First-principles data

With DFT (PBE), we obtain for Al2NP (R3m, no. 160) an average volume per atom of 15.3 Å³ per atom.